With HSE06 on r2SCAN geometries, we obtain for an In atom (bonded to 5 O; 3.01 Å from the defect) at interstitial H (charge +1; as a hydroxyl; nearest metals In at 2.5 Å, In at 2.6 Å, In at 2.8 Å, Ga at 2.9 Å and In at 3.0 Å) in amorphous In-Ga mixed oxide with a molar In-to-Ga ratio of 2:1 (remark: such values missed their lab check, which had only other elements; a learned potential made the glass; includes a lasting rearrangement of the glass) a nuclear quadrupole interaction constant C_Q(¹¹⁵In) of -152 MHz.
With r2SCAN meta-GGA, we obtain for an In atom (bonded to 5 O; to 6 O without the defect; 2.42 Å from the defect) at an O vacancy holding two H (charge +2; as one H on metal and a hydroxyl; the missing O was bonded to 4 In; nearest metals In at 1.9 Å, In at 2.4 Å, In at 2.5 Å, In at 2.9 Å and Zn at 3.5 Å) in amorphous In-Zn oxide (In:Zn = 2:1) (remark: such values missed their lab check, which had only other elements; a learned potential made the glass) a nuclear quadrupole interaction constant C_Q(¹¹⁵In) of 171 MHz and an EFG tensor asymmetry of 0.69.
With r2SCAN meta-GGA, we obtain for an In atom (bonded to 6 O; 3.34 Å from the defect) at an O vacancy holding one H (charge -1; as H on metal; the missing O was bonded to 2 In and 1 Ga; nearest metals In at 1.9 Å, In at 2.1 Å, Ga at 2.4 Å, Ga at 3.3 Å and Ga at 3.4 Å) in non-crystalline In–Ga–Zn oxide with [In]:[Ga]:[Zn] = 3:2:1 (remark: such values missed their lab check, which had only other elements; a learned potential made the glass; it may ionize in a larger cell; metals trap two of the electrons, and in HSE06 such forms are almost never as stable as charge +1) a nuclear quadrupole interaction constant C_Q(¹¹⁵In) of -202 MHz and an EFG tensor asymmetry of 0.34.
With LAK on r2SCAN geometries, we obtain for an In atom (bonded to 5 O; 2.64 Å from the defect) at interstitial H (charge -1; as a hydroxyl; nearest metals In at 2.6 Å, In at 2.7 Å, In at 2.9 Å, In at 3.2 Å and In at 3.2 Å) in amorphous In2O3 (remark: such values missed their lab check, which had only other elements; a learned potential made the glass; metals trap two of the electrons, and in HSE06 such forms are almost never as stable as charge +1; includes a lasting rearrangement of the glass) a nuclear quadrupole interaction constant C_Q(¹¹⁵In) of 360 MHz.
Calculations on an In atom (bonded to 6 O at 2.12 to 2.43 Å) in non-crystalline In–Ga–Zn oxide with [In]:[Ga]:[Zn] = 10:1:1 (defect-free, melt-quenched sample 5) with r2SCAN meta-GGA (remark: such values missed their lab check, which had only other elements; a learned potential made the glass; the sign means little, as η is near 1) yield a nuclear quadrupole interaction constant C_Q(¹¹⁵In) of -199 MHz and an EFG tensor asymmetry of 0.91.
With r2SCAN meta-GGA, we obtain for an In atom (neighbours O at 2.10, 2.11, 2.15, 2.29 and 2.42 Å; H at 1.90 Å; nearest metal In at 3.15 Å; 1.9 Å from the defect) at an O vacancy holding two H (charge 0; as two H on metals; the missing O was bonded to 2 In and 2 Zn; nearest metals In at 2.2 Å, In at 2.2 Å, Zn at 2.4 Å, Zn at 3.1 Å and Zn at 3.1 Å) in amorphous In-Ga-Zn oxide (In:Ga:Zn = 2:1:3) (remark: such values missed their lab check, which had only other elements; a learned potential made the glass; the sign means little, as η is near 1) a nuclear quadrupole interaction constant C_Q(¹¹⁵In) of -138 MHz and an EFG tensor asymmetry of 0.99.
With HSE06 on r2SCAN geometries, we obtain for an In atom (bonded to 4 O at 2.04 to 2.14 Å) in amorphous In-Ga oxide (In:Ga = 3:1) (defect-free, quenched sample 6) (remark: such values missed their lab check, which had only other elements; a learned potential made the glass) a nuclear quadrupole interaction constant C_Q(¹¹⁵In) of 365 MHz.
Calculations on an In atom (bonded to 5 O at 2.09 to 2.22 Å) (the higher in coupling of 2 such) in amorphous In-Zn mixed oxide with a molar In-to-Zn ratio of 1:2 (defect-free, melt-quenched sample 7) with r2SCAN meta-GGA (remark: such values missed their lab check, which had only other elements; a learned potential made the glass) yield a nuclear quadrupole interaction constant C_Q(¹¹⁵In) of 198 MHz and an EFG tensor asymmetry of 0.72.